Computed values

rhombohedral N5Ti2VZr2 (space group #166), neutral vanadium vacancy defect, 40-atom supercell
functional: DFT-LDA
DOS within ~0.4 eV of E_F: 0.432 states/eV per atom

rhombohedral Co3Ti4 (space group #148)
functional: vdW-DF2
DOS within ~0.4 eV of E_F: 1.179 states/eV per atom
near-E_F spin polarization: 8.19 %
maximum local spin moment: 0.454 μB

tetragonal Ir8Nb(110) surface (space group #139), 11.6 Å thick film
functional: TASK
DOS within ~0.2 eV of E_F: 1.012 states/eV per atom

monoclinic AlNaP2Se6 (space group #5), sheet, 1L
functional: DFT-LDA
ionization potential: 6.27 eV

tetragonal C4MoTi4(100) surface (space group #87), 13.5 Å thick film
functional: r2SCAN+SOC
remark: doubtful: it includes the strain energy of another functional's geometry
surface energy: 2.66 J/m^2

tetragonal Ta2W (space group #139)
functional: DFT (PBEsol)
mean atomic volume: 16.9 Å^3/atom

YZn2Ga (space group P63/mmc)
functional: r2SCAN+D3(BJ)-ATM
DOS within ~0.2 eV of E_F: 0.159 states/eV per atom

lanarkite-type MoO5Pb2, substitutional W on the Mo site, 16.7% W-doped
functional: HSE06 hybrid DFT
lattice parameter along the a axis: 14.33 Å
unit-cell parameter b: 5.865 Å
c-axis lattice parameter: 7.456 Å
average distance from the dopant site to its 4 nearest neighbors: 1.773 Å
ΔV/V (per-atom volumes): 0.072 %

monoclinic Cd4Hg3S5Se2 (space group #8)
functional: HSE06 hybrid DFT
computed largest energy gap near the Fermi level: 0.740 eV
computed HOMO-LUMO gap: 0.740 eV

tetragonal N4Ti3Zr(100) surface (space group #139), 6.5 Å thick film
functional: HSE06 hybrid DFT
DOS within ~0.2 eV of E_F: 0.279 states/eV per atom

monoclinic CrNi3Pt(010) surface (space group #12), 5.4 Å thick film
functional: DFT (PBEsol)
computed energy gap: 0.00 eV

TiIr2Al (space group I4/mmm), Ru substituting for Ir, 1 in 16
functional: PET-OMat-S (machine-learned potential)
substitutional energy: 0.32 eV

skutterudite Ru4Sb12Sr, substitutional Ge on the Sb site, 1 in every 24 substituted
functional: SCAN+rVV10
DOS within ~0.4 eV of E_F: 0.518 states/eV per atom

Cs2MoOBr5 (space group I4mm), (100) surface, 7.5 Å film
functional: HISS
computed energy gap: 3.50 eV

monoclinic HfO6Sr2Ti (space group #12), substitutional Sn on the Ti site, 1 in every 4 substituted
functional: DFT (PBEsol)
substitutional energy: 4.55 eV

tetragonal IrO4Ru(110) surface (space group #109), 11.2 Å thick film
functional: DFT-LDA
DOS within ~0.2 eV of E_F: 0.663 states/eV per atom

CoAg (space group P-3m1), (10-10) surface, 7.0 Å film
functional: r2SCAN+rVV10
net spin moment: 0.98 Bohr magnetons per atom

cubic Ba2LiO6Ru (space group #225)
functional: DFT (PBEsol)
remark: doubtful
longitudinal sound velocity v_l (polycrystalline): 5.109 km/s
aggregate shear-wave velocity V_S: 2.821 km/s
Debye temperature from elastic constants: 400.9 K

orthorhombic Ag3Au4La2(001) surface (space group #69), 21.7 Å thick film
functional: HSE12
DOS within ~0.2 eV of E_F: 0.370 states/eV per atom

TaNbN2 (space group P-62m), neutral Ta vacancy (site 1 of 2), 36-atom cell
functional: r2SCAN meta-GGA
mean outward NN displacement Δr around the defect: 0.124 Å
largest displacement of a host atom: 0.158 Å

triclinic Ca2Cl2NiO10Te4 (space group #2), neutral O vacancy defect (site 5 of 5), 38-atom host supercell, chemical potentials taken from the elemental phases
functional: r2SCAN+rVV10
remark: doubtful: it includes the strain energy of another functional's geometry
E_form: 3.52 eV

tetragonal Br2Cs(110) surface (space group #139), 6.9 Å thick film
functional: MS1
CBM depth below vacuum: 2.99 eV

tetragonal CaPtRuSi2 (space group #119), neutral Ca self-interstitial, 25-atom supercell
functional: DFT (PBEsol)
DOS within ~0.4 eV of E_F: 0.346 states/eV per atom

tetragonal LaRh4Sc5 (space group #123), neutral Sc-on-Rh antisite defect (site 2 of 2), 40-atom supercell
functional: DFT (PBEsol)
DOS within ~0.4 eV of E_F: 0.778 states/eV per atom